DFT results

Formula, Space group, Case, Method, Result
gallium aluminum antimonide (Ga4AlSb5), R3m, at 600 K, r2SCAN+rVV10, κL ∥ a (within one 100 nm grain) 6.2 W/mK; lattice thermal conductivity along the b axis within a single 100 nm grain 6.2 W/mK; intragranular κ_lat along the c axis (grain size 100 nm) 3.9 W/mK
scandium selenide (Sc2Se3), Fddd, -, r2SCAN, average total dielectric constant (electronic + ionic) 20.5; average polar phonon energy 36 meV; mean energy of the phonon modes ⟨Eph⟩ 21 meV
barium yttrium tantalum oxide (Ba2YTaO6), I4/m, at 300 K, r2SCAN, "lattice thermal conductivity 2.1 W/mK; isotopically pure lattice thermal conductivity 2.1 W/mK; lattice thermal conductivity at a grain size of 100 nm 2.0 W/mK; thermal diffusivity of the lattice 0.90 mm²/s; constant-volume volumetric heat capacity ρc_v 2.29 MJ/(m³ K); anharmonic linewidth/frequency (heat-capacity-weighted, %) 4.6"
aluminum niobium oxide (AlNbO4), P2/c, n-type carriers, HSE06 + SOC, 300 K Seebeck coefficient when doped to 1e+18 carriers per cubic centimeter -600 μV/K; 300 K Seebeck coefficient when doped to 1e+19 carriers per cubic centimeter -403 μV/K; 300 K Seebeck coefficient when doped to 1e+20 carriers per cubic centimeter -216 μV/K; 300 K Seebeck coefficient when doped to 1e+21 carriers per cubic centimeter -93 μV/K